thermal ALD of Ir on Ir(211) using Ir(CH2CHCH2)3 and NH3, doses: 10 Pa for 2 s then 100 Pa for 10 s, with 5 s purges | a mean-field microkinetic model on RPBE//rev-vdW-DF2 (worse than guessing on published processes) (remark: this model missed its lab check; every site acts as a step edge in the model; the precursor already loosens a ligand as it lands; the model has no sink for the precursor's carbon, so any that stays limits growth; no growth of Ir, with solid C favoured; that may be false, as this functional puts deposition too far uphill) | net number of Ir atoms deposited per unit area per cycle at 100 °C 0.00 atoms/nm² | net number of Ir atoms deposited per unit area per cycle at 200 °C 0.022 atoms/nm²
thermal ALD recipe for IrSi (pulse order: Ir(CH2CHCH2)3, SiCl4, H2) on IrSi(011) with Si surface termination (b < a < c cell), doses: 10 Pa for 2 s then 100 Pa for 10 s then 100 Pa for 10 s, with 5 s purges | a mean-field microkinetic model on rev-vdW-DF2 (worse than guessing on published processes) (remark: this model missed its lab check; growth from the precursor alone may be false; the model has no sink for the precursor's carbon, so any that stays limits growth; no growth of IrSi, with solid C favoured; that may be false, as this functional puts deposition too far uphill) | net number of Ir atoms deposited per unit area per cycle at 100 °C 0.00 atoms/nm² | net number of Si atoms deposited per unit area per cycle at 100 °C 0.00 atoms/nm²